BiCr4Se8 in R-3m, iron incorporated on the chromium sublattice (site 1 of 2), substitution level 1/8 by HSE06 => net magnetic moment of the simulation cell (spin only) 24.87 μB, largest atomic spin magnetic moment 3.821 μB
La2HfO5 in Cmcm, Zr substituting for La, 1 in 8 by rVV10 => net magnetic moment of the simulation cell (spin only) 0.937 μB, largest atomic spin magnetic moment 0.055 μB
Ag3NbSe2Te2 in Cmm2, neutral Ag-on-Nb antisite, 32-atom cell by WC (remark: doubtful: the moment doesn't fit the electron count, so bands are partly filled on this k-mesh) => net magnetic moment of the simulation cell (spin only) 2.302 μB, largest atomic spin magnetic moment 0.388 μB
Al3GaIn2Sb6 in P3m1, neutral vacancy on the indium sublattice (site 2 of 2), supercell size: 36 atoms by r2SCAN (remark: doubtful: the moment doesn't fit the electron count, so bands are partly filled on this k-mesh) => net magnetic moment of the simulation cell (spin only) 0.771 μB, largest atomic spin magnetic moment 0.150 μB
MgCrO4 (magnesium chromate) in C2/m, phosphorus incorporated on the oxygen sublattice (site 3 of 5), substitution level 1/32 by LDA => net magnetic moment of the simulation cell (spin only) 2.988 μB, largest atomic spin magnetic moment 0.880 μB
β-mercury sulfide, rhodium incorporated on the mercury sublattice, substitution level 1/16 by r2SCAN => net magnetic moment of the simulation cell (spin only) 2.928 μB, largest atomic spin magnetic moment 1.667 μB
monazite-type BiPO4 in P21/c, Si substituting for P, 25% Si by LDA (remark: doubtful: the moment doesn't fit the electron count, so bands are partly filled on this k-mesh) => net magnetic moment of the simulation cell (spin only) 0.748 μB, largest atomic spin magnetic moment 0.138 μB
shcherbinaite (vanadium pentoxide), gold incorporated on the vanadium sublattice, substitution level 1/8 by r2SCAN => net magnetic moment of the simulation cell (spin only) 2 μB, largest atomic spin magnetic moment 1.035 μB
MoSTe in P-6m2, neutral S vacancy, 54-atom cell by rVV10 (remark: doubtful: the moment doesn't fit the electron count, so bands are partly filled on this k-mesh) => net magnetic moment of the simulation cell (spin only) 2.944 μB, largest atomic spin magnetic moment 0.670 μB
NiK2Br5 in I4mm, neutral vacancy on the nickel sublattice, supercell size: 32 atoms by r2SCAN => net magnetic moment of the simulation cell (spin only) 4 μB, largest atomic spin magnetic moment 1.287 μB
ThSe2Cl2 in C2/m, sulfur incorporated on the chlorine sublattice, substitution level 1/12 by r²SCAN+D4 => net magnetic moment of the simulation cell (spin only) 0.995 μB, largest atomic spin magnetic moment 0.090 μB
AlZn2AgS4 in I-42m, gold incorporated on the zinc sublattice, substitution level 1/8 by WC => net magnetic moment of the simulation cell (spin only) 0.968 μB, largest atomic spin magnetic moment 0.198 μB
AgK2Rb3Sb2 in R-3m, neutral vacancy on the antimony sublattice, supercell size: 32 atoms by LAK => net magnetic moment of the simulation cell (spin only) 1 μB, largest atomic spin magnetic moment 0.013 μB
NbCs2OCl5 in I4mm, selenium incorporated on the chlorine sublattice (site 1 of 2), substitution level 1/20 by LDA => net magnetic moment of the simulation cell (spin only) 1 μB, largest atomic spin magnetic moment 0.756 μB
ZrHf3S7Se in Pm, neutral vacancy on the sulfur sublattice (site 4 of 7), supercell size: 24 atoms by r²SCAN+rVV10 (remark: doubtful: the moment doesn't fit the electron count, so bands are partly filled on this k-mesh) => net magnetic moment of the simulation cell (spin only) 1.605 μB, largest atomic spin magnetic moment 0.170 μB
CuSiO3 (copper metasilicate) in Pmma, selenium incorporated on the oxygen sublattice (2-fold site), substitution level 1/18 by r²SCAN+D3(BJ) (remark: not the ground state) => net magnetic moment of the simulation cell (spin only) 6 μB, largest atomic spin magnetic moment 0.724 μB
BiLa3O7 in Cmcm, barium incorporated on the lanthanum sublattice (7-fold site), substitution level 1/12 by r2SCAN => net magnetic moment of the simulation cell (spin only) 1 μB, largest atomic spin magnetic moment 0.731 μB
HfBa2O4 in I4/mmm, vanadium incorporated on the hafnium sublattice, substitution level 1/5 by r2SCAN (remark: doubtful) => net magnetic moment of the simulation cell (spin only) 1 μB
NbTeBr3 in P2/c, neutral antisite niobium on the tellurium sublattice, supercell size: 40 atoms by LDA (remark: doubtful: the moment doesn't fit the electron count, so bands are partly filled on this k-mesh) => net magnetic moment of the simulation cell (spin only) 0.782 μB, largest atomic spin magnetic moment 0.324 μB
NaNb3O8 in Pmmn, N substituting for O (site 4 of 5), 1 in 32 by PBEsol => net magnetic moment of the simulation cell (spin only) 1 μB, largest atomic spin magnetic moment 0.613 μB
LaLuNb2O8 in P2, Cl substituting for O (site 1 of 4), 1 in 16 by r2SCAN => net magnetic moment of the simulation cell (spin only) 1 μB, largest atomic spin magnetic moment 0.414 μB
AlSc2YN4 in C2/m, neutral vacancy on the scandium sublattice, supercell size: 32 atoms by rev-vdW-DF2 (remark: doubtful: the moment doesn't fit the electron count, so bands are partly filled on this k-mesh) => net magnetic moment of the simulation cell (spin only) 1.643 μB, largest atomic spin magnetic moment 0.337 μB
L12 Pt3Mn, iridium incorporated on the platinum sublattice, substitution level 1/24 by HSE06 (remark: doubtful) => net magnetic moment of the simulation cell (spin only) 39.6 μB
fluorite calcium fluoride, potassium incorporated on the calcium sublattice, x_K = 25% by PBEsol+D3(BJ) => net magnetic moment of the simulation cell (spin only) 1 μB, largest atomic spin magnetic moment 0.114 μB
Ni2ScAsO6 in R3, titanium incorporated on the scandium sublattice, substitution level 1/4 by PBEsol+SOC (remark: doubtful) => net magnetic moment of the simulation cell (spin only) 0.204 μB, largest atomic spin magnetic moment 1.374 μB, maximum magnitude of the site-projected orbital moment 0.123 μB
Li3NbO4 (lithium orthoniobate) in I-43m, arsenic incorporated on the oxygen sublattice (next to 5 Li and 1 Nb), substitution level 1/16 by BLYP => net magnetic moment of the simulation cell (spin only) 1 μB, largest atomic spin magnetic moment 0.588 μB
Al2BP2As in P3m1, neutral vacancy on the boron sublattice, supercell size: 54 atoms by r2SCAN => net magnetic moment of the simulation cell (spin only) 1 μB, largest atomic spin magnetic moment 0.093 μB
AgCs2F5 in P4/mmm, neutral vacancy on the silver sublattice, supercell size: 32 atoms by vdW-DF2 (remark: doubtful: the moment doesn't fit the electron count, so bands are partly filled on this k-mesh) => net magnetic moment of the simulation cell (spin only) 2.333 μB, largest atomic spin magnetic moment 0.369 μB
MgMoN2 in P63/mmc, Mn substituting for Mg, 12.5% Mn by r2SCAN => net magnetic moment of the simulation cell (spin only) 5 μB, largest atomic spin magnetic moment 4.121 μB
SiO2 (silica) in Ibam, zinc incorporated on the silicon sublattice (site 2 of 2), substitution level 1/12 by r2SCAN => net magnetic moment of the simulation cell (spin only) 2 μB, largest atomic spin magnetic moment 0.419 μB
Y4CaSrS8 in R3m, neutral antisite strontium on the yttrium sublattice (6-fold site), supercell size: 28 atoms by r2SCAN => net magnetic moment of the simulation cell (spin only) 1 μB, largest atomic spin magnetic moment 0.155 μB
MgH2OCl2 in Pnma, selenium incorporated on the chlorine sublattice (4-fold site), x_Se = 12.5% by r²SCAN+rVV10 (remark: doubtful: the moment doesn't fit the electron count, so bands are partly filled on this k-mesh) => net magnetic moment of the simulation cell (spin only) 0.667 μB, largest atomic spin magnetic moment 0.377 μB